Calculated properties

transition state of the gas-phase ligand exchange Rh(EtCp)(chd) + AlH3 → RhH(chd) + AlH2(EtCp), singlet path, step 1 of 2; chd: 1,3-cyclohexadiene
functional: ωB97X-D3(BJ)
Al-C distance (bond that the reaction forms): 2.24 Å
Al-C Mayer bond order (bond that the reaction forms): 0.46